Calculated properties

DFT-r2SCAN run on tetragonal PdPb2 (#140), (101) surface plane, 4.4 Å film (remark: doubtful: it includes the strain energy of another functional's geometry) finished: E_surf = 0.53 J/m^2
DFT (LDA) run on rhombohedral SrTiNi2Sb2 (#160), (11-20) surface plane, 6.5 Å film (remark: doubtful: it includes the strain energy of another functional's geometry) finished: E_surf = 1.47 J/m^2